Computed values

Calculations on a Ga substitutional on Si in α-quartz silicon(IV) oxide (charge 0, spin 1/2, about C1 symmetry, nucleus: Si with 4 O at 1.60 to 1.63 Å, 3.53 Å from the atom with the most spin) with r²SCAN on HSE06 geometries (remark: HSE06, which gave the structure, may spread the hole too far; the isotropic part lacks core polarization) yield an isotropic ²⁹Si hyperfine coupling a of 3.58 MHz and an axial ²⁹Si hyperfine coupling b (A∥ = a + 2b) of -0.41 MHz.
Calculations on a Si-site vacancy in beta-trisilicon tetranitride (charge -3, spin 1/2, about Cs symmetry, nucleus: Si with 4 N at 1.66 to 1.76 Å, 3.7 Å from the atom with the most spin, mean of 2 alike) with PBEsol on HSE06 geometries (remark: the isotropic part lacks core polarization) yield an isotropic ²⁹Si hyperfine coupling a of 0.55 MHz and an axial ²⁹Si hyperfine coupling b (A∥ = a + 2b) of -1.48 MHz.